Simulation summary

We ran r2SCAN meta-GGA on Cs4AuHCl2 (P2/m, #10) (+1.5% uniaxial strain along [010]) (remark: without LO-TO splitting) and found that its top optical phonon is 413 cm-1.

We ran HSEsol on Zn3GeAl (P63mc) and found that its theoretical band gap is 0.0 eV.

We ran vdW-DF-cx on TaRhIrAl intermetallic (Pmmm, #47) (remark: without LO-TO splitting) and found that its top optical phonon is 327 cm-1.

When YZr2N3 (I4/mmm) is calculated with WC, the volume is 13 Å³/atom.

When HfZrPt2Se4Te4 (Cm, #8) is calculated with r2SCAN meta-GGA (remark: doubtful: it includes the strain energy of another functional's geometry), the energy of mixing from HfPtSe2Te2 and ZrPtSe2Te2 in the P3m1 structure is 0.154 meV/atom.

When YInCO (R-3m, #166) is calculated with DFT (PBEsol), the hole mass (harmonic mean over directions) is 0.251 m_e, the shear modulus (Hill average) is 73.93 GPa, the Young's modulus (Hill average) is 188.0 GPa, the elastic constant C11 is 272.5 GPa and the elastic constant C12 is 71.35 GPa.

When In2SeCl4 (I4/mmm, #139) is calculated with PET-OMat-S (machine-learned potential), the energy of formation is -0.7 eV/atom.

We ran BEEF-vdW on CdTl4P4S (R3m, #160) (at 1.5 GPa) (remark: without LO-TO splitting) and found that its top optical phonon is 297 cm-1.

When MgCdZnS3 (magnesium cadmium zinc sulfide) (P3m1, #156) is calculated with DFT (PBEsol) (remark: without LO-TO splitting), the top optical phonon is 366 cm-1.

When Rb4AuHCl2 (P2/m, #10) (on the lattice of Cs4AuHCl2) is calculated with r2SCAN0, the theoretical band gap is 3.9 eV.

We ran DFT-LDA on InGa2B2As5 (Imm2, #44) (remark: doubtful: it includes the strain energy of another functional's geometry) and found that its energy of mixing from InGa4As5 and InB4As5 in the Imm2 structure is 58.82 meV/atom.

When NaIn2Cl3 (Immm) is calculated with r2SCAN+rVV10, the hole mass (harmonic mean over directions) is 0.571 m_e.